First-principles data

RbFeBeAs2 (space group P42/mmc), pair: Be Fe / PET-OMATPES, in a cluster expansion on structures that the potential relaxed and DFT didn't (remark: from a poor fit) / antisite concentration at 1000 K from a cluster expansion fitted to a machine-learned potential: 50 % / chemical ordering energy from a cluster expansion fitted to a machine-learning potential: -10 meV/atom
Co3Al3Cr2O12 (space group R3), pair: Al Cr / PET-OMATPES, in a cluster expansion on structures that the potential relaxed and DFT didn't / antisite concentration at 1000 K from a cluster expansion fitted to a machine-learned potential: 58.4 % / chemical ordering energy from a cluster expansion fitted to a machine-learning potential: 3 meV/atom